compound, space group, method, remark, formation energy [eV/atom]
BaSrHf2O6, Amm2, LDA, doubtful: it includes the strain energy of another functional's geometry, -3.69
ordered In0.6Al0.4Sb, Imm2, LDA, doubtful: it includes the strain energy of another functional's geometry, -0.10
VMnZn6, P4/mmm, GGA-PBEsol, doubtful, -0.04
TaWSe2Te2, P3m1, PET-OMat-S (machine-learned potential), doubtful: it includes the strain energy of another functional's geometry, -0.39